Calculated properties

With TASK, we obtain for the O interstitial near the SiO2/4H-SiC(11-20) interface (depth of 0.8 Å in amorphous SiO2 from interface 1, 2 Si neighbor(s) in charge state +1, 2 Si neighbor(s) in charge state -2) (remark: one site in one model; its rebonding leaves an atom further out short of a bond; the defect moves or rebonds away from this site; not converged with the cell's size; its depth differs with its charge; the same calculation in HSE06 missed its lab check) an effective correlation energy U (charge -1) of 1.38 eV.